DFT results

Within r2SCAN+rVV10, In1 Li1 Se4 Sn1 in I$\bar{4}$, no. 82 is found to have a mean Bader charge (Li) of 0.88 e, a mean Bader charge (In) of 1.13 e, a mean Bader charge (Sn) of 1.28 e and a mean Bader charge (Se) of -0.82 e.